wurtzite GaN in P63mc, Fe on Ga's site next to interstitial H, charge 0, spin 2, about Cs symmetry, nucleus: Ga with 4 N at 1.94 to 1.96 Å, 2.93 Å from the atom with the most spin, mean of 2 alike | r2SCAN on HSE06 geometries (remark: the isotropic part lacks core polarization; in a test radical the isotropic part was over 25% off the all-electron value) | Fermi contact term for ⁶⁹Ga 8.42 MHz | b(⁶⁹Ga) (axial hf term, A∥ = a + 2b) 0.90 MHz
beta-gallium sesquioxide in C2/m, Cr at the Ga position (Cr_Ga), charge +1, spin 1, on the Ga site with 6 O at a mean 2.00 Å, about Cs symmetry, nucleus: Ga with 6 O at 1.93 to 2.12 Å, 3.14 Å from the atom with the most spin, mean of 2 alike | PBEsol on HSE06 geometries (remark: the isotropic part lacks core polarization) | Fermi contact term for ⁶⁹Ga 21.1 MHz | b(⁶⁹Ga) (axial hf term, A∥ = a + 2b) 1.01 MHz
β-trisilicon tetranitride, Ga at the Si position (Ga_Si), charge 0, spin 1/2, about Cs symmetry, nucleus: Ga with 4 N at 1.85 to 1.95 Å, part of the defect, 1.95 Å from the atom with the most spin | DFT-HSE06 (remark: the isotropic part lacks core polarization) | Fermi contact term for ⁶⁹Ga -58.1 MHz | b(⁶⁹Ga) (axial hf term, A∥ = a + 2b) -1.85 MHz
indium gallium zinc oxide in P2/m, Li at the Zn position (Li_Zn), Ga and Zn ordered in rows, charge +1, spin 1, about C1 symmetry, nucleus: Ga with 5 O at 1.87 to 2.13 Å, 1.91 Å from the atom with the most spin | DFT-HSE06 (remark: the isotropic part lacks core polarization) | Fermi contact term for ⁶⁹Ga -40.4 MHz | b(⁶⁹Ga) (axial hf term, A∥ = a + 2b) -0.53 MHz
gallium monoarsenide, O–vacancy complex (O_As–v_Ga), charge -1, spin 1/2, about Cs symmetry, nucleus: Ga with 4 As at 2.44 to 2.47 Å, 2.44 Å from the atom with the most spin, mean of 2 alike | PBEsol on HSE06 geometries (remark: the isotropic part lacks core polarization) | Fermi contact term for ⁶⁹Ga -12.6 MHz | b(⁶⁹Ga) (axial hf term, A∥ = a + 2b) 1.63 MHz
zinc-blende GaP in F-43m, vacancy of P, charge -2, spin 1/2, about C2 symmetry, nucleus: Ga with 3 P at 2.39 to 2.58 Å and 1 Ga at 2.73 Å, 3.25 Å from the atom with the most spin, mean of 2 alike | PBEsol on HSE06 geometries (remark: this charge is never the stable one; rough, as it's sensitive to the k-mesh; the isotropic part lacks core polarization) | Fermi contact term for ⁶⁹Ga 318 MHz | b(⁶⁹Ga) (axial hf term, A∥ = a + 2b) 8.06 MHz
alpha-aluminum(III) oxide in R-3c, Ga at the Al position (Ga_Al), charge -1, spin 1/2, about C3 symmetry, nucleus: Ga with 6 O at 2.00 to 2.26 Å, part of the defect and with the most spin | DFT-HSE06 (remark: this charge is never the stable one; the isotropic part lacks core polarization) | Fermi contact term for ⁶⁹Ga 9066 MHz | b(⁶⁹Ga) (axial hf term, A∥ = a + 2b) 4.59 MHz